Simulation summary

| crystal | space group | method | result |
|---|---|---|---|
| Na2BeGeCl6 | R3 | r2SCAN meta-GGA | slope of the CB edge energy vs. temperature at T = 300 K in a fixed cell -1.51 meV/K; CBM ZPR (fixed lattice) -285 meV; conduction band edge shift at 300 K (fixed lattice) -597 meV |
| chalcopyrite AgInS₂ | - | r2SCAN meta-GGA | slope of the CB edge energy vs. temperature at T = 300 K in a fixed cell -0.08 meV/K; CBM ZPR (fixed lattice) -28 meV; conduction band edge shift at 300 K (fixed lattice) -42 meV |
| YAP (YAlO₃) | - | r2SCAN meta-GGA | slope of the CB edge energy vs. temperature at T = 300 K in a fixed cell -0.41 meV/K; CBM ZPR (fixed lattice) -307 meV; conduction band edge shift at 300 K (fixed lattice) -372 meV |
| rutile MgF₂ | - | r2SCAN meta-GGA | slope of the CB edge energy vs. temperature at T = 300 K in a fixed cell -0.45 meV/K; CBM ZPR (fixed lattice) -280 meV; conduction band edge shift at 300 K (fixed lattice) -348 meV |
| InAlN2 | Pna21 | r2SCAN meta-GGA | slope of the CB edge energy vs. temperature at T = 300 K in a fixed cell -0.13 meV/K; CBM ZPR (fixed lattice) -75 meV; conduction band edge shift at 300 K (fixed lattice) -96 meV |
| AgInTeSe | Cc | r2SCAN meta-GGA | slope of the CB edge energy vs. temperature at T = 300 K in a fixed cell -0.06 meV/K; CBM ZPR (fixed lattice) -11 meV; conduction band edge shift at 300 K (fixed lattice) -24 meV |
| HgZnSe₂ | Pmn2₁, No. 31 | r2SCAN meta-GGA | slope of the CB edge energy vs. temperature at T = 300 K in a fixed cell 0.22 meV/K; CBM ZPR (fixed lattice) -8 meV; conduction band edge shift at 300 K (fixed lattice) 57 meV |
| chalcopyrite MgSnSb₂ | - | r2SCAN meta-GGA | temperature coefficient of the valence band edge at 300 K (fixed lattice) 0.18 meV/K; VBM ZPR (fixed lattice) 15 meV; VBM renormalization at 300 K without thermal expansion 60 meV |